Simulation summary

the reaction Ir(hfac)(CO)2* → Ir(CF3C(O)CC(CF3)O)(CO)2* + H* on Ir(111) precovered with 23.0 B per nm², 1.61 nm² cell, hfac: hexafluoroacetylacetonate / optB88-vdW//rev-vdW-DF2 (remark: the same calculation in rev-vdW-DF2 missed its lab check on clean surfaces' barriers; the layer has a lower arrangement that the search missed; the surface itself rearranges; the layer rearranges into a higher form than its reference, and a lower one may exist; the search may have missed a lower arrangement of the layer) / TS energy vs. gas-phase reactant -1.64 eV / transition-state energy relative to that on the clean surface, both referenced to the gas phase 0.02 eV
conversion of adsorbed Mo((CH3)3CN)2(N(CH3)2)2 into Mo(CH3C(CH2)(CH3)N)((CH3)3CN)(N(CH3)2)2* plus adsorbed H on Mo(321), NH precoverage 9.0 nm⁻², 1.67 nm² cell / r2SCAN+rVV10//rev-vdW-DF2 (remark: the same calculation in rev-vdW-DF2 missed its lab check on clean surfaces' barriers; the barrier may be far too high, as the path may not begin at the reactant's lowest pose; the search may have missed a lower arrangement of the layer; any barrier to entering the layer is left out) / TS energy vs. gas-phase reactant -0.13 eV